Calculated properties

At the r2SCAN+rVV10 level, a freestanding (110)-oriented rutile TiO2 (P42/mnm) film 4 cation layers thick (2×1 lateral supercell (A = 38 Å²), top and bottom surfaces each carrying 2 H2O) (remark: this method missed its lab check) shows a surface energy σ (mean of both faces, relative to the crystal and free H2O at 0 K) of -0.12 J m-2 and an average adsorption energy E_ads per H2O molecule, referenced to the clean slab (negative if favourable) of -1.143 eV.
At the r2SCAN on r2SCAN+rVV10 geometries level, a substrate-free ZrO2 film 4 cation layers thick, cut parallel to the (101) plane of the tetragonal P42/nmc crystal (bare slab, Miller indices for a 3.6 × 3.6 × 5.2 Å cell) (remark: not checked against measurements) shows a surface energy σ (mean of both faces) of 1.24 J m-2, a relative energy ΔE referenced to monoclinic P21/c bulk of 518.1 meV per cation, a relative energy of the parent bulk polymorph, referenced to bulk monoclinic P21/c of 79.8 meV per cation and a magnitude of the vacuum potential step across the slab of 0.00 eV.
According to r2SCAN+rVV10, a free-standing (-111) film of 5 cation layers cut from monoclinic (P21/c) HfO2 (with 2 H2O taken up on each face per 44 Å² cell) (remark: this method missed its lab check) has a surface energy σ (mean of both faces, relative to the crystal and free H2O at 0 K) of 0.35 J m-2 and an average adsorption energy E_ads per H2O molecule, referenced to the clean slab (negative if favourable) of -1.567 eV.
At the one-shot HSE06 on r2SCAN+rVV10 orbitals and geometries level, a slab model of the orthorhombic Pca21 Hf0.5Zr0.5O2 (110) surface (free-standing, 8 cation layers) (P ∥ c, alternating Hf/Zr planes, 1 HF(ads)/37 Å² on each face) (remark: not checked against measurements) shows a surface energy σ (mean of both faces, relative to the crystal and free HF at 0 K) of 0.43 J m-2, an energy with respect to the bulk monoclinic (P21/c) phase and isolated HF at 0 K of 189.6 meV per cation, a relative energy of the parent bulk polymorph, referenced to bulk monoclinic P21/c of 66.7 meV per cation and an average adsorption energy E_ads per HF molecule, referenced to the clean slab (negative if favourable) of -2.676 eV.
According to RPBE on rescaled PBEsol geometries, the (331) surface of Rh (Fm-3m) (unreconstructed, vicinal to (111)) (remark: not checked against measurements) has a surface energy σ of 2.10 J m-2.
According to r2SCAN+rVV10//rev-vdW-DF2, the (10-11) face of Al5W (P6_322) (outer planes as cut: Al/W/Al/Al at depths of 0.0/0.3/0.6/1.0 Å) (remark: not checked against measurements) has a surface energy σ (at mid-range chemical potentials) of 2.37 J m-2.
At the one-shot HSE06 on r2SCAN+rVV10 orbitals and geometries level, an unsupported 8-cation-layer slab model of the (110) surface of cubic fluorite CeO2 (Fm-3m) (6 H2O adsorbed on each surface per 42 Å² cell) (remark: the same calculation in r2SCAN+rVV10 missed its lab check) shows a surface energy σ (mean of both faces, relative to the crystal and free H2O at 0 K) of -0.53 J m-2 and an average adsorption energy E_ads per H2O molecule, referenced to the clean slab (negative if favourable) of -0.735 eV.
According to RPBE on rescaled PBEsol geometries, the (2 1 -3) facet of WSi2 (C11b structure, unreconstructed, vicinal to (110)) (remark: not checked against measurements) has a surface energy σ of 2.31 J m-2.